Si dangling bond backed by two O and one Si near the SiO2/Si(110) interface, 1.4 Å into the amorphous SiO2 from interface 1, total charge 0, reaction: Si• + H2O → Si-OH + H by RPBE (remark: one path at one site in one model; the released atom ends up bonded, not free; an end point may not be fully relaxed; more than one step, with one saddle converged; not checked against measurements) => reverse energy barrier 0.97 eV